DFT results

r²SCAN predicts that a Pt₃Si/O-terminated diamond(110) stack has an interface energy of 0.66 J/m².
r²SCAN predicts that a Hf₂Si/Si(001) stack, with interfacial Ti has an interface energy of 0.86 J/m².
r²SCAN gives a Ti₃Pt/ZnTe(001) stack an interface energy of 0.45 J/m².
r²SCAN predicts that a HfW₂/CdS(0001) stack has an interface energy of -0.21 J/m².
r²SCAN gives a Mo₂B/Ga₂AsSb(001) stack an interface energy of 1.73 J/m².
r²SCAN predicts that a TiIr₃/AlN(10-10) stack has an interface energy of 2.38 J/m².
r²SCAN predicts that a Ru₂Si/Si(111) stack, with interfacial Be has an interface energy of 0.18 J/m².
r²SCAN predicts that a TaB₂/CdSe(000-1) stack has an interface energy of 1.03 J/m².
r²SCAN predicts that Ir on Cd2SeTe(110) has an interface energy of 1.69 J/m².
r²SCAN predicts that TaSn2 on Si(001) has an interface energy of 0.96 J/m².
r²SCAN gives a Rh₃Te₂/Si(111) stack an interface energy of -1.13 J/m².
r²SCAN predicts that a ScGa₂/AlGaN₂(0001) stack has an interface energy of 0.55 J/m².
r²SCAN gives a Sb/c-BN(001) stack an interface energy of 4.77 J/m².
r²SCAN gives a ScCo/InGaP₂(001) stack an interface energy of -0.65 J/m².
r²SCAN gives a Zr₃Ga₂/SiGe(001) stack an interface energy of -0.02 J/m².
r²SCAN gives a ZrC/ZnO(10-10) stack an interface energy of -0.59 J/m².
r²SCAN gives a CoSi₂/Ge(001) stack an interface energy of 1.49 J/m².
r²SCAN gives a WGe₂/c-BN(110) stack an interface energy of 4.13 J/m².
r²SCAN gives a TaSn₂/6H-SiC(0001) stack an interface energy of 1.51 J/m².
r²SCAN predicts that a ScGa₃/GaN(0001) stack has an interface energy of 0.24 J/m².
r²SCAN gives a LaZn₅/Si(111) stack an interface energy of 0.50 J/m².
r²SCAN gives an Os/GaSb(110) stack an interface energy of 1.50 J/m².
r²SCAN gives a Cr₃Ge/β-Ga₂O₃(001) stack an interface energy of 2.06 J/m².
r²SCAN gives a Zr/AlP(001) stack an interface energy of -0.95 J/m².
r²SCAN gives an AuGa₂/ZnO(000-1) stack an interface energy of 0.73 J/m².
r²SCAN predicts that a Pd/β-Ga₂O₃(010) stack has an interface energy of 2.08 J/m².
r²SCAN predicts that ZrSi2 on Si(001), with segregated W has an interface energy of 1.10 J/m².
r²SCAN predicts that a NiB/AlP(001) stack has an interface energy of 0.80 J/m².
r²SCAN predicts that an Ag/Ge(110) stack has an interface energy of 0.83 J/m².
r²SCAN predicts that a Ti₃SiC₂/4H-SiC(000-1) stack has an interface energy of 0.57 J/m².
r²SCAN predicts that a V/diamond(110) stack has an interface energy of 1.95 J/m².
r²SCAN predicts that Sc2Pt on H-terminated diamond(001) has an interface energy of 1.81 J/m².